InGaZnO4 [P2/m], Tc on Ga's site, Ga and Zn ordered in rows, charge +3, spin 1/2, about Cs symmetry, nucleus: Ga with 4 O at 1.84 to 1.91 Å, 3.3 Å from the atom with the most spin by r2SCAN on HSE06 geometries → ⁶⁹Ga nuclear quadrupole coupling eQV_zz/h 10.9 MHz, N↑ − N↓ in the atom's Voronoi cell 0.006 electrons
α-GaN, Fᵢ-Fᵢ complex, charge -1, spin 1/2, about Cs symmetry, nucleus: Ga with 4 N at 1.96 to 1.97 Å, 1.96 Å from the atom with the most spin by r2SCAN on HSE06 geometries → ⁶⁹Ga nuclear quadrupole coupling eQV_zz/h 20.0 MHz, N↑ − N↓ in the atom's Voronoi cell -0.006 electrons
beta-Ga₂O₃ [C2/m, monoclinic], Oᵢ-Al_{Ga} complex, charge +1, spin 1/2, on the Ga site with 6 O at a mean 2.00 Å, about C1 symmetry, nucleus: Ga with 4 O at 1.79 to 2.06 Å, 2.41 Å from the atom with the most spin by PBEsol on HSE06 geometries → ⁶⁹Ga nuclear quadrupole coupling eQV_zz/h 73.0 MHz, N↑ − N↓ in the atom's Voronoi cell -0.001 electrons